Computed values

Calculations on Ag2ZnGeSe2Te2 (space group C2) with BEEF-vdW yield an E_f of -0.2 eV/atom. Calculations on FeAlO4 (space group I41md) with OFR2 (remark: doubtful: it includes the strain energy of another functional's geometry) yield an E_f of -1.9 eV/atom. With GGA-PBEsol, we obtain for VHfO4 (space group C2/m, no. 12) an E_f of -3.0 eV/atom. Calculations on HgV2O6 (space group Amm2) with GGA-PBEsol yield an E_f of -1.8 eV/atom. Calculations on CsCl-type InLa (space group Pm-3m, no. 221) with MACE-MPA-0 (machine-learned potential) yield an E_f of -0.5 eV/atom. With GGA-PBEsol, we obtain for CoHgC4N4Se4 (space group I-4, no. 82) an E_f of 0.4 eV/atom. With WC, we obtain for InAl2GaSb3As (space group Pm) (remark: doubtful: it includes the strain energy of another functional's geometry) an E_f of -0.1 eV/atom. With DFT-LDA, we obtain for CoRu3MoTi3 (space group P4mm, no. 99) (remark: doubtful) an E_f of -0.5 eV/atom.